Computed values

compound & space group & system & method & remark & result \\
\hline
PbCrO(BO3) & No. 62 & temp. 600 K & r2SCAN+U & - & lattice thermal conductivity within one 100 nm grain (a) 1.7 W/(m K); lattice thermal conductivity within one 100 nm grain (b) 3.4 W/(m K); lattice thermal conductivity within one 100 nm grain (c) 2.3 W/(m K) \\
indium monoselenide & No. 58 & temp. 600 K & r2SCAN+rVV10 & - & lattice thermal conductivity (a) 1.2 W/(m K); lattice thermal conductivity (b) 2.1 W/(m K); lattice thermal conductivity (c) 2.3 W/(m K) \\
Ba2AuScO6 & No. 225 & - & DFT (r2SCAN) & - & electron Frohlich coupling 1.71; electron polaron binding 107 meV; electron polaron mass 0.94 m_e; hole Frohlich coupling 3.94; hole polaron binding 255 meV; hole polaron mass 12 m_e \\
La2Ni3Si2 & No. 14 & - & DFT (PBEsol) & - & phonon-limited resistivity at 300 K 170.0 μΩ cm \\
Ba3CaRu2O9 & P63/mmc & - & hybrid DFT (HSE06) & - & electronic permittivity 4.62; refractive index 2.15; birefringence 0.140; reflectance below the gap 0.133; electronic polarisability 28.8 Å³ per formula unit \\
Pd2GeO6 & C2/m & - & r2SCAN+rVV10 & - & rms displacement along one axis at 298 K (Pd) 0.066 Å; rms displacement along one axis at 298 K (Ge) 0.073 Å; rms displacement along one axis at 298 K (O) 0.078 Å \\
Sc3OsC4 & C2/m & - & r2SCAN + spin-orbit coupling & The undoped crystal's own electrons and holes change the coefficient by 10 μV/K or more up to 10²¹ per cm³ at 300 K, up to 10²¹ at 600 K and up to 10²¹ at 900 K, and the second set's often at heavier doping and lower temperature too. Those values hang on the overlap, and on giving electrons and holes the same relaxation time. r2SCAN can close a real gap. HSE06 gives these bands no gap & undoped conductivity over relaxation time (best conducting, 300 K) 270 ×10¹⁸ per Ω m s; undoped conductivity over relaxation time (best conducting, 600 K) 270 ×10¹⁸ per Ω m s; undoped conductivity over relaxation time (best conducting, 900 K) 270 ×10¹⁸ per Ω m s; undoped conductivity over relaxation time (second, 300 K) 79 ×10¹⁸ per Ω m s; undoped conductivity over relaxation time (second, 600 K) 78 ×10¹⁸ per Ω m s; undoped conductivity over relaxation time (second, 900 K) 77 ×10¹⁸ per Ω m s \\
BaYAgSe2S & No. 63 & - & r2SCAN+rVV10 & - & volume 25.6 Å³/atom \\
ReO3F & P2/c & - & r2SCAN+rVV10 & - & mean on site force constant (Re) 1059 N/m; mean on site force constant (O) 343 N/m; mean on site force constant (F) 139 N/m \\
TaO2 & I41/a & holes & r2SCAN + spin-orbit coupling & The undoped crystal's own electrons and holes change the coefficient by 10 μV/K or more up to 10¹⁸ per cm³ at 300 K, up to 10²⁰ at 600 K and up to 10²⁰ at 900 K, and the second set's often at heavier doping and lower temperature too. Those values, of which some even have their sign reversed, hang on the gap, and on giving electrons and holes the same relaxation time. r2SCAN usually makes a gap too narrow. HSE06 gives these bands a gap of 1.07 eV & Seebeck coefficient at 300 K (doping 1e+18 per cm³) 684 μV/K; Seebeck coefficient at 300 K (doping 1e+19 per cm³) 506 μV/K; Seebeck coefficient at 300 K (doping 1e+20 per cm³) 308 μV/K; Seebeck coefficient at 300 K (doping 1e+21 per cm³) 113 μV/K \\
HfZr2N & Cmc21 & - & DFT (r2SCAN) & - & plasma energy 2.5 eV; root mean square Fermi speed 0.27 ×10⁶ m/s; coupling weighted logarithmic mean phonon energy 20 meV; coupling weighted root mean square phonon energy 27 meV; lambda times mean square phonon energy 230 meV²; phonon energy below which half of lambda lies 20 meV \\
Ag2IF·H2O & No. 4 & - & r2SCAN+rVV10 and r2SCAN & - & largest shear thickness coupling k2 0.7 %; largest clamped film e31f 0.08 C/m²; largest harvesting figure 0.1 GPa \\